Sc4Ba3O9 (R-3m) (wavelength: 589) was studied in HSE06 with independent particles, at 589 nm, where its HSE06 refractive index at 589 nm (for photon energies below the direct gap) equals 2.00 and its refractive-index anisotropy Δn at 589 nm from the HSE06 electronic structure (when below the direct energy gap) equals 0.056.

Within HSE06 with independent particles, at 589 nm, Ga4CdP4S (R3m) (wavelength: 589) is found to have a HSE06 refractive index at 589 nm (for photon energies below the direct gap) of 3.01 and a refractive-index anisotropy Δn at 589 nm from the HSE06 electronic structure (when below the direct energy gap) of 0.001.

Within HSE06 with independent particles, at 589 nm, 3C-SiC (F-43m) (wavelength: 589) is found to have a HSE06 refractive index at 589 nm (for photon energies below the direct gap) of 2.50 and a refractive-index anisotropy Δn at 589 nm from the HSE06 electronic structure (when below the direct energy gap) of 0.000.